Calculated properties

| Formula | Symmetry | Method | 298 K rms displacement ⟨u_c²⟩^(1/2) of oxygen atoms [Å] | Root mean square atomic displacement (O, ⊥ c, 298 K) [Å] |
|---|---|---|---|---|
| ordered Ba0.5Ca0.5SeO4 | R-3 | r2SCAN meta-GGA | 0.132 | 0.122 |